| Crystal | Space group | System | Functional | net spin moment [Bohr magnetons per atom] |
|---|---|---|---|---|
| S4VW | P-6m2 | +4.5% shear strain between [0001] and [11-20] | optB86b-vdW | 0.12 |